{"formula": "WTa2Si3C6", "sg": "P3m1", "xc": "optB86b-vdW", "formation enthalpy [eV per atom]": 0.03}
{"formula": "Ag2LiSbSe4", "sg": "I-4", "xc": "PET-MAD-S 1.6 (machine-learned potential)", "formation enthalpy [eV per atom]": -0.40}
{"formula": "V6PtAl", "sg": "Pm-3", "xc": "MACE-MPA-0 (machine-learned potential)", "formation enthalpy [eV per atom]": -0.30}
{"formula": "fluorite-type SrCl2", "xc": "r2SCAN+D3(BJ)", "formation enthalpy [eV per atom]": -2.91, "experimental value": "formation enthalpy = -828.4 kJ/mol (298 K)"}
{"formula": "Sn3Ta2Te10", "sg": "P-3m1", "xc": "BEEF-vdW", "formation enthalpy [eV per atom]": -0.10}
{"formula": "Ga2Cu2YBa", "sg": "P-3m1", "xc": "PET-MAD-S 1.6 (machine-learned potential)", "formation enthalpy [eV per atom]": -0.47}
{"formula": "ZnEu2H6", "sg": "P-3m1", "xc": "HSE06 hybrid DFT", "remark": "doubtful: it includes the strain energy of another functional's geometry", "formation enthalpy [eV per atom]": -0.40}
{"formula": "PtW2ZrS8", "sg": "P3m1", "xc": "rev-vdW-DF2", "formation enthalpy [eV per atom]": -0.81}
{"formula": "BaZn2As2", "sg": "P-3m1", "xc": "HSE06 hybrid DFT", "remark": "doubtful: it includes the strain energy of another functional's geometry", "formation enthalpy [eV per atom]": -0.79}
{"formula": "Ba4SiBr4", "sg": "C2/m", "xc": "r2SCAN meta-GGA", "remark": "doubtful: it includes the strain energy of another functional's geometry", "formation enthalpy [eV per atom]": -1.93}
{"formula": "NiIrFe4Ge2", "sg": "P-4m2", "xc": "HSE06 hybrid DFT", "remark": "doubtful: it includes the strain energy of another functional's geometry", "formation enthalpy [eV per atom]": -0.16}
{"formula": "CoCuMo", "sg": "P21/m", "xc": "HSE06 hybrid DFT", "remark": "doubtful: it includes the strain energy of another functional's geometry", "formation enthalpy [eV per atom]": 0.48}
{"formula": "Rb3CrH6", "sg": "Fm-3m", "xc": "N12", "formation enthalpy [eV per atom]": 0.02}
{"formula": "ZnHg2PbTe4", "sg": "R3m", "xc": "DFT (PBEsol)", "formation enthalpy [eV per atom]": -0.16}
{"formula": "Pb4HgS5", "sg": "R-3m", "xc": "MACE-MPA-0 (machine-learned potential)", "formation enthalpy [eV per atom]": -0.42}
{"formula": "W3V4", "sg": "I4/mmm", "xc": "PET-OMAD-S (machine-learned potential)", "formation enthalpy [eV per atom]": -0.06}
{"formula": "CuFe2Zr2", "sg": "C2/c", "xc": "PET-OMat-S (machine-learned potential)", "formation enthalpy [eV per atom]": -0.11}
{"formula": "ZrSnBr6", "sg": "C2/m", "xc": "PET-OMat-S+D3(BJ) (machine-learned potential)", "formation enthalpy [eV per atom]": -1.43}
{"formula": "CrFe5Si2", "sg": "I4/mmm", "xc": "DFT (PBEsol)", "remark": "doubtful", "formation enthalpy [eV per atom]": -0.30}
{"formula": "IrTiHf2O8", "sg": "C2/m", "xc": "DFT (PBEsol)", "formation enthalpy [eV per atom]": -2.72}
{"formula": "BaGe2", "sg": "P6/mmm", "xc": "PET-OMat-S (machine-learned potential)", "formation enthalpy [eV per atom]": -0.50}
{"formula": "Hf2BiSb3", "sg": "Fmm2", "xc": "HSE06 hybrid DFT", "remark": "doubtful: it includes the strain energy of another functional's geometry", "formation enthalpy [eV per atom]": -0.43}
{"formula": "Ga3Zr2", "sg": "Cmcm", "xc": "r2SCAN+rVV10", "formation enthalpy [eV per atom]": -0.66}
{"formula": "Ag2Na4I5Cl", "sg": "C2/m", "xc": "AM05", "remark": "doubtful: it includes the strain energy of another functional's geometry", "formation enthalpy [eV per atom]": -1.10}